DFT results

bulk SrF2 (Fm-3m), etch reaction SrF2(s) + PMe3(g) → SrF2(PMe3)(g) / HSE06-D3(BJ)//r2SCAN+rVV10 (remark: only r2SCAN+rVV10 has a lab check's verdict) / overall reaction energy per atom removed: 3.79 eV
bulk Fe (Im-3m), etch reaction Fe(s) + 2 CH3COOH(g) → Fe(CH3COO)2(g) + H2(g) / rev-vdW-DF2//r2SCAN+rVV10 (remark: only r2SCAN+rVV10 has a lab check's verdict; its electronic state is in doubt) / overall reaction energy per atom removed: 1.51 eV
periodic bulk crystal of AgCl (Fm-3m), etch reaction AgCl(s) + Hhfac(g) → Ag(hfac)(g) + HCl(g) / ωB97M-V//r2SCAN+rVV10 (remark: only r2SCAN+rVV10 has a lab check's verdict) / overall reaction energy per atom removed: 2.64 eV
HfF$_{4}$ in amorphous form, reaction Hf* + 4 F* + 4 Zn(C2H5)2(g) → Hf vacancy + Hf(C2H5)4(g) + 4 ZnF(C2H5)(g) at a top Hf atom (originally bonded to 6 F), 1.39 nm² slab cell / HSE06-D3(BJ)//r2SCAN+rVV10 (remark: r2SCAN+rVV10 missed its lab check on which materials etch; one site of one small amorphous model) / overall reaction energy per atom removed: 7.54 eV
LaCl$_{3}$ surface with (10$\bar{1}$0) orientation, reaction La* + 3 Cl* + NH3(g) → La vacancy + LaCl2(NH2)(g) + HCl(g) at a top La atom (originally bonded to 8 Cl), 1.96 nm² slab cell / ωB97M-V//r2SCAN+rVV10 (remark: r2SCAN+rVV10 missed its lab check on which materials etch) / overall reaction energy per atom removed: 6.77 eV
InF3(01-12), reaction In* + 3 F* + 2 H2O(g) → In vacancy + InF(OH)2(g) + 2 HF(g) at a top In atom (originally bonded to 6 F), 1.17 nm² cell / ωB97M-V//r2SCAN+rVV10 (remark: r2SCAN+rVV10 missed its lab check on which materials etch) / overall reaction energy per atom removed: 5.39 eV
Ni(111) (one adatom), reaction Ni* + 2 CO(g) → Ni(CO)2(g) at the added Ni atom (originally bonded to 3 Ni), 1.30 nm² slab cell / RPBE//r2SCAN+rVV10 (remark: not checked against measurements) / overall reaction energy per atom removed: -1.21 eV
periodic bulk crystal of Ga$_{2}$O$_{3}$ (C2/m), etch reaction 1/2 Ga2O3(s) + 3 HCl(g) + CH3CN(g) → GaCl3(CH3CN)(g) + 1.5 H2O(g) / RPBE//r2SCAN+rVV10 (remark: only r2SCAN+rVV10 has a lab check's verdict) / overall reaction energy per atom removed: -1.62 eV